Within r2SCAN+rVV10, a polar o-phase (Pca21) HfO2 (101) film with 8 layers of metal ions and vacuum on both sides (polar axis c, with 3 × (O replaced by NH) on each face per 36 Å² cell) (remark: not checked against measurements; it may have no barrier to the lower form; only metastable) is found to have a cation sublattice layer spacing L7–L8 (L1 at the positive face of the polarization P) of 1.601 Å.
Within r2SCAN+rVV10, an isolated slab with 8 metal-atom layers built from bulk P21/c ZrO2 in the (-111) orientation (with 4 H2O taken up on each face per 44 Å² cell) (remark: not checked against measurements; some molecules are loosely bound and turn easily; sensitive to the arrangement of H) is found to have a distance between cation planes 7 and 8, counting from the side with the higher vacuum potential of 3.161 Å.
a t-Hf0.5Zr0.5O2 (101) slab in vacuum (P42/nmc, 8 cation layers) (indexed on a 3.6 × 3.6 × 5.2 Å cell, Hf and Zr in alternate planes, with 4 × (O replaced by 2 F) on each face per 45 Å² cell) was studied in r2SCAN+rVV10 (remark: not checked against measurements; the film left that phase as it relaxed, and what it became depends on the search), where its distance between cation planes 7 and 8, counting from the side with the higher vacuum potential equals 3.201 Å.